{"compound": "Na3LiPb3O8", "space_group": "R-3m", "method": "DFT-r2SCAN", "effective mass of electrons [m0]": 0.34}
{"compound": "RbTa(PO4)2", "space_group": "C2/m", "method": "DFT-r2SCAN", "effective mass of electrons [m0]": 1.60}
{"compound": "Ba2BePuS5", "space_group": "Cmc2_1", "method": "r2SCAN+rVV10", "effective mass of electrons [m0]": 8.40}
{"compound": "Ba4PoSe3", "space_group": "Pmmm", "method": "r2SCAN+rVV10", "effective mass of electrons [m0]": 0.43}
{"compound": "Rb2SeS2", "space_group": "Cmc2_1", "method": "r2SCAN+rVV10", "effective mass of electrons [m0]": 0.59}
{"compound": "C12H15Cl3", "space_group": "P-1", "method": "r2SCAN+rVV10", "effective mass of electrons [m0]": 3.50}
{"compound": "CeMn2UO8", "space_group": "I-4", "method": "r2SCAN+U", "effective mass of electrons [m0]": 4.60}
{"compound": "Np2O2S", "space_group": "P-3m1", "method": "DFT-r2SCAN", "effective mass of electrons [m0]": 2.30}